Computed values

HSE06 on r²SCAN geometries gives an O atom (bonded to 1 In and 2 Ga at 1.83 to 2.35 Å) in amorphous InGaZnO4 (cooled at 3 K/ps) (defect-free, quenched sample 4) (remark: such values missed their lab check; a learned potential made the glass) a NQCC C_Q for ¹⁷O of 5.74 MHz.
HSE06 on r²SCAN geometries predicts that an O atom (of a hydroxyl; neighbours Ga at 1.87 Å (which has 4 O), Ga at 2.11 Å (6 O), Ga at 2.22 Å (5 O); H at 1.008 Å; 1.01 Å from the defect) at an O vacancy holding two H (charge +2; as one H on metal and a hydroxyl; the missing O was bonded to 1 In and 2 Ga; nearest metals Ga at 1.6 Å, Ga at 2.0 Å, In at 2.6 Å, Ga at 3.2 Å and Ga at 3.3 Å) in a-InGaZnO (In:Ga:Zn = 1:4:1) (remark: such values missed their lab check; a learned potential made the glass; the sign means little, as η is near 1) has a NQCC C_Q for ¹⁷O of 4.29 MHz and a η_Q of 0.84.
HSE06 on r²SCAN geometries gives an O atom (neighbours Ga at 1.84 Å (which has 4 O), Zn at 1.98 Å (4 O), Zn at 2.05 Å (3 O), Zn at 2.08 Å (4 O); 2.99 Å from the defect) at an O vacancy holding two H (charge 0; as two H on metals; the missing O was bonded to 1 In, 1 Ga and 2 Zn; nearest metals Zn at 2.0 Å, Zn at 2.0 Å, Ga at 2.5 Å, In at 2.8 Å and Zn at 3.1 Å) in amorphous In-Ga-Zn oxide (In:Ga:Zn = 2:1:2) (remark: such values missed their lab check; a learned potential made the glass; includes a lasting rearrangement of the glass; the sign means little, as η is near 1) a NQCC C_Q for ¹⁷O of -2.59 MHz and a η_Q of 0.97.
HSE06 on r²SCAN geometries gives an O atom (bonded to 2 In and 1 Ga; 2.21 Å from the defect) at interstitial H (charge +1; as a hydroxyl; nearest metals In at 2.6 Å, In at 2.6 Å, Ga at 2.7 Å, In at 3.1 Å and Zn at 3.2 Å) in a-InGaZnO (In:Ga:Zn = 10:1:1) (remark: such values missed their lab check; a learned potential made the glass) a NQCC C_Q for ¹⁷O of 3.96 MHz.
DFT-r2SCAN gives an O atom (bonded to 1 Ga and 3 Zn at 1.84 to 2.21 Å) in amorphous Ga-Zn mixed oxide with a molar Ga-to-Zn ratio of 1:1 (quenched sample no. 1, free of defects) (remark: such values missed their lab check; a learned potential made the glass) a NQCC C_Q for ¹⁷O of -2.12 MHz and a η_Q of 0.37.
DFT-r2SCAN predicts that an O atom (bonded to 3 Ga; 3.22 Å from the defect) at an O vacancy holding one H (charge -1; as H on metal; the missing O was bonded to 3 Ga; nearest metals Ga at 1.6 Å, Ga at 1.6 Å, Ga at 2.1 Å, Ga at 3.3 Å and Ga at 3.4 Å) in amorphous form of Ga2O3 (remark: such values missed their lab check; a learned potential made the glass; metals trap two of the electrons, and in HSE06 such forms are almost never as stable as charge +1) has a NQCC C_Q for ¹⁷O of 5.34 MHz and a η_Q of 0.26.
DFT-r2SCAN predicts that an O atom (bonded to 1 In, 1 Ga and 2 Zn; to 1 In, 2 Ga and 1 Zn without the defect; 3.96 Å from the defect) at interstitial H (charge -1; as a hydroxyl; nearest metals Zn at 2.4 Å, Zn at 2.5 Å, In at 2.7 Å, Zn at 2.8 Å and Zn at 3.3 Å) in a-InGaZnO (In:Ga:Zn = 1:1:2) (remark: such values missed their lab check; a learned potential made the glass; metals trap two of the electrons, and in HSE06 such forms are almost never as stable as charge +1; includes a lasting rearrangement of the glass) has a NQCC C_Q for ¹⁷O of -2.39 MHz and a η_Q of 0.51.
LAK on r²SCAN geometries predicts that an O atom (bonded to 2 Ga and 1 Zn at 1.79 to 2.12 Å) in a-InGaZnO (In:Ga:Zn = 1:3:6) (quenched sample no. 3, free of defects) (remark: such values missed their lab check; a learned potential made the glass) has a NQCC C_Q for ¹⁷O of -4.47 MHz.
DFT-r2SCAN gives an O atom (bonded to 1 In and 3 Zn; 3.73 Å from the defect) at an O vacancy (charge 0; the missing O was bonded to 4 Zn; nearest metals Zn at 1.4 Å, Zn at 1.7 Å, Zn at 2.1 Å, Zn at 2.5 Å and Zn at 3.6 Å) in amorphous In-Zn oxide (In:Zn = 1:5) (remark: such values missed their lab check; a learned potential made the glass) a NQCC C_Q for ¹⁷O of 5.88 MHz and a η_Q of 0.47.
LAK on r²SCAN geometries predicts that an O atom (neighbours Ga at 1.82 Å (which has 4 O), Ga at 1.87 Å (4 O), Zn at 1.93 Å (4 O); 3.18 Å from the defect) at an O vacancy holding two H (charge 0; as two H on metals; the missing O was bonded to 3 Ga; nearest metals Ga at 1.6 Å, Ga at 2.0 Å, Ga at 2.1 Å, Ga at 3.5 Å and Ga at 3.5 Å) in amorphous Ga-Zn mixed oxide with a molar Ga-to-Zn ratio of 5:1 (remark: such values missed their lab check; a learned potential made the glass) has a NQCC C_Q for ¹⁷O of 5.52 MHz and a η_Q of 0.31.
LAK on r²SCAN geometries predicts that an O atom (of a hydroxyl; neighbours Ga at 1.90 Å (which has 3 O), In at 2.09 Å (6 O); H at 0.972 Å; 0.97 Å from the defect) at interstitial H (charge -1; as a hydroxyl; nearest metals Ga at 2.5 Å, In at 2.6 Å, In at 2.9 Å, Ga at 3.0 Å and In at 3.1 Å) in amorphous In-Ga mixed oxide with a molar In-to-Ga ratio of 3:1 (remark: such values missed their lab check; a learned potential made the glass; metals trap two of the electrons, and in HSE06 such forms are almost never as stable as charge +1; the sign means little, as η is near 1) has a NQCC C_Q for ¹⁷O of -6.70 MHz and a η_Q of 0.97.
HSE06 on r²SCAN geometries gives an O atom (bonded to 2 In and 2 Ga; 3.67 Å from the defect) at an O vacancy (charge 0; the missing O was bonded to 4 In; nearest metals In at 1.6 Å, In at 2.0 Å, In at 2.2 Å, In at 2.6 Å and Ga at 3.7 Å) in amorphous In-Ga-Zn oxide (In:Ga:Zn = 4:1:1) (remark: such values missed their lab check; a learned potential made the glass; it may ionize in a larger cell; the sign means little, as η is near 1) a NQCC C_Q for ¹⁷O of -2.97 MHz.
LAK on r²SCAN geometries gives an O atom (bonded to 3 In and 1 Ga; 3.60 Å from the defect) at interstitial H (charge -1; as H on metal; nearest metals In at 1.8 Å, In at 2.2 Å, Ga at 2.3 Å, In at 2.6 Å and Ga at 3.5 Å) in amorphous In-Ga mixed oxide with a molar In-to-Ga ratio of 2:1 (remark: such values missed their lab check; a learned potential made the glass; usually not the lowest form at this charge) a NQCC C_Q for ¹⁷O of -3.62 MHz.
HSE06 on r²SCAN geometries predicts that an O atom (bonded to 4 In; 2.93 Å from the defect) at an O vacancy holding two H (charge 0; as two H on metals; the missing O was bonded to 3 In; nearest metals In at 2.0 Å, In at 2.4 Å, In at 2.5 Å, In at 2.6 Å and In at 3.1 Å) in a-InGaZnO (In:Ga:Zn = 5:1:6) (remark: such values missed their lab check; a learned potential made the glass; includes a lasting rearrangement of the glass; the sign means little, as η is near 1) has a NQCC C_Q for ¹⁷O of 1.89 MHz.
LAK on r²SCAN geometries gives an O atom (bonded to 1 In and 2 Ga; 2.82 Å from the defect) at interstitial H (charge -1; as a hydroxyl; nearest metals Ga at 2.4 Å, Ga at 2.5 Å, In at 2.7 Å, In at 2.7 Å and Ga at 2.7 Å) in amorphous In-Ga oxide (In:Ga = 1:1) (remark: such values missed their lab check; a learned potential made the glass; metals trap two of the electrons, and in HSE06 such forms are almost never as stable as charge +1; includes a lasting rearrangement of the glass) a NQCC C_Q for ¹⁷O of 5.05 MHz.
HSE06 on r²SCAN geometries gives an O atom (bonded to 1 In and 2 Ga; 2.86 Å from the defect) at an O vacancy holding two H (charge +2; as one H on metal and a hydroxyl; the missing O was bonded to 2 In, 1 Ga and 1 Zn; nearest metals Ga at 1.8 Å, In at 2.2 Å, Zn at 2.5 Å, In at 2.5 Å and In at 3.6 Å) in a-InGaZnO (In:Ga:Zn = 2:3:1) (remark: such values missed their lab check; a learned potential made the glass) a NQCC C_Q for ¹⁷O of 4.72 MHz.
DFT-r2SCAN gives an O atom (bonded to 3 In and 1 Zn; 2.41 Å from the defect) at an O vacancy holding two H (charge +2; as one H on metal and a hydroxyl; the missing O was bonded to 1 In and 3 Zn; nearest metals Zn at 2.0 Å, Zn at 2.3 Å, Zn at 2.4 Å, In at 2.4 Å and Zn at 3.2 Å) in amorphous In-Zn mixed oxide with a molar In-to-Zn ratio of 1:3 (remark: such values missed their lab check; a learned potential made the glass) a NQCC C_Q for ¹⁷O of 1.90 MHz and a η_Q of 0.37.
LAK on r²SCAN geometries predicts that an O atom (bonded to 3 In; 3.19 Å from the defect) at interstitial H (charge -1; as a hydroxyl; nearest metals In at 2.6 Å, In at 2.7 Å, In at 2.8 Å, In at 2.8 Å and Zn at 3.1 Å) in a-InGaZnO (In:Ga:Zn = 4:2:3) (remark: such values missed their lab check; a learned potential made the glass; it may ionize in a larger cell; metals trap two of the electrons, and in HSE06 such forms are almost never as stable as charge +1; includes a lasting rearrangement of the glass; the sign means little, as η is near 1) has a NQCC C_Q for ¹⁷O of 3.59 MHz.
LAK on r²SCAN geometries gives an O atom (bonded to 1 In, 1 Ga and 1 Zn; 2.94 Å from the defect) at an O vacancy holding one H (charge -1; as H on metal; the missing O was bonded to 3 Ga; nearest metals Ga at 1.4 Å, In at 2.1 Å, Zn at 2.4 Å, Ga at 3.3 Å and Ga at 3.4 Å) in a-InGaZnO (In:Ga:Zn = 1:3:2) (remark: such values missed their lab check; a learned potential made the glass; metals trap two of the electrons, and in HSE06 such forms are almost never as stable as charge +1) a NQCC C_Q for ¹⁷O of 4.70 MHz.
DFT-r2SCAN gives an O atom (bonded to 3 Ga; 2.83 Å from the defect) at an O vacancy (charge +2; the missing O was bonded to 3 Ga; nearest metals Ga at 2.2 Å, Ga at 2.2 Å, Ga at 2.8 Å, Ga at 3.3 Å and Zn at 3.4 Å) in amorphous Ga-Zn mixed oxide with a molar Ga-to-Zn ratio of 2:1 (remark: such values missed their lab check; a learned potential made the glass; includes a lasting rearrangement of the glass) a NQCC C_Q for ¹⁷O of 6.60 MHz and a η_Q of 0.21.
r²SCAN with semicore states gives an O atom (bonded to 1 In and 3 Zn at 1.97 to 2.21 Å) in a-InGaZnO (In:Ga:Zn = 1:1:4) (quenched sample no. 2, free of defects) (remark: such values missed their lab check; a learned potential made the glass) a NQCC C_Q for ¹⁷O of -2.37 MHz.
LAK on r²SCAN geometries gives an O atom (bonded to 1 In, 1 Ga and 2 Zn; 2.70 Å from the defect) at interstitial H (charge -1; as a hydroxyl; nearest metals Ga at 2.3 Å, Ga at 2.4 Å, Zn at 2.6 Å, Zn at 2.6 Å and Zn at 2.6 Å) in amorphous In-Ga-Zn oxide (In:Ga:Zn = 2:1:1) (remark: such values missed their lab check; a learned potential made the glass; it may ionize in a larger cell; metals trap two of the electrons, and in HSE06 such forms are almost never as stable as charge +1; the sign means little, as η is near 1) a NQCC C_Q for ¹⁷O of 3.57 MHz.
DFT-r2SCAN gives an O atom (neighbours In at 2.08 Å (which has 5 O), In at 2.21 Å (6 O), In at 2.28 Å (6 O), In at 2.61 Å (5 O); 3.07 Å from the defect) at an O vacancy holding one H (charge +1; as H on metal; the missing O was bonded to 3 In; nearest metals In at 2.1 Å, In at 2.3 Å, In at 2.5 Å, In at 3.1 Å and In at 3.2 Å) in amorphous In-Zn mixed oxide with a molar In-to-Zn ratio of 5:1 (remark: such values missed their lab check; a learned potential made the glass) a NQCC C_Q for ¹⁷O of -1.73 MHz and a η_Q of 0.64.
HSE06 on r²SCAN geometries gives an O atom (bonded to 3 In and 1 Zn at 1.99 to 2.35 Å) in a-InGaZnO (In:Ga:Zn = 3:1:1) (quenched sample no. 2, free of defects) (remark: such values missed their lab check; a learned potential made the glass) a NQCC C_Q for ¹⁷O of 3.70 MHz.
HSE06 on r²SCAN geometries predicts that an O atom (bonded to 1 In and 3 Zn; 2.88 Å from the defect) at an O vacancy (charge +2; the missing O was bonded to 1 In and 3 Zn; nearest metals Zn at 2.0 Å, Zn at 2.2 Å, In at 2.4 Å, Zn at 2.7 Å and Zn at 3.3 Å) in amorphous In-Zn mixed oxide with a molar In-to-Zn ratio of 1:2 (remark: such values missed their lab check; a learned potential made the glass; includes a lasting rearrangement of the glass) has a NQCC C_Q for ¹⁷O of -2.48 MHz.
LAK on r²SCAN geometries predicts that an O atom (bonded to 4 In; 3.07 Å from the defect) at interstitial H (charge +1; as a hydroxyl; nearest metals In at 2.6 Å, In at 2.6 Å, In at 2.6 Å, In at 3.1 Å and In at 3.5 Å) in amorphous form of In2O3 (remark: such values missed their lab check; a learned potential made the glass) has a NQCC C_Q for ¹⁷O of -2.17 MHz.
LAK on r²SCAN geometries predicts that an O atom (bonded to 1 In and 2 Ga at 1.82 to 2.20 Å) in amorphous In-Ga mixed oxide with a molar In-to-Ga ratio of 1:5 (quenched sample no. 1, free of defects) (remark: such values missed their lab check; a learned potential made the glass) has a NQCC C_Q for ¹⁷O of 3.69 MHz.
HSE06 on r²SCAN geometries gives an O atom (bonded to 1 In, 1 Ga and 1 Zn; to 1 In and 2 Ga without the defect; 3.33 Å from the defect) at interstitial H (charge -1; as a hydroxyl; nearest metals Zn at 2.5 Å, In at 2.7 Å, Zn at 2.7 Å, In at 3.0 Å and Ga at 3.1 Å) in amorphous In-Ga-Zn oxide (In:Ga:Zn = 2:2:1) (remark: such values missed their lab check; a learned potential made the glass; metals trap two of the electrons, and in HSE06 such forms are almost never as stable as charge +1) a NQCC C_Q for ¹⁷O of -3.34 MHz.
DFT-r2SCAN predicts that an O atom (bonded to 2 In and 2 Zn; 3.23 Å from the defect) at an O vacancy (charge 0; the missing O was bonded to 3 In and 1 Ga; nearest metals In at 2.0 Å, In at 2.1 Å, In at 2.3 Å, Ga at 2.6 Å and In at 3.5 Å) in a-InGaZnO (In:Ga:Zn = 5:1:3) (remark: such values missed their lab check; a learned potential made the glass; it may ionize in a larger cell) has a NQCC C_Q for ¹⁷O of -2.79 MHz and a η_Q of 0.47.
LAK on r²SCAN geometries predicts that an O atom (bonded to 1 In and 3 Zn; 3.56 Å from the defect) at interstitial H (charge -1; as H on metal; nearest metals Zn at 1.6 Å, In at 1.9 Å, Zn at 2.4 Å, Zn at 2.7 Å and In at 2.8 Å) in amorphous In-Zn mixed oxide with a molar In-to-Zn ratio of 1:1 (remark: such values missed their lab check; a learned potential made the glass; usually not the lowest form at this charge) has a NQCC C_Q for ¹⁷O of 3.08 MHz.
DFT-r2SCAN predicts that an O atom (bonded to 3 In and 1 Zn; 2.85 Å from the defect) at interstitial H (charge +1; as a hydroxyl; nearest metals Zn at 2.5 Å, Ga at 2.5 Å, In at 2.6 Å, In at 2.8 Å and In at 2.9 Å) in a-InGaZnO (In:Ga:Zn = 3:1:2) (remark: such values missed their lab check; a learned potential made the glass) has a NQCC C_Q for ¹⁷O of 1.56 MHz and a η_Q of 0.72.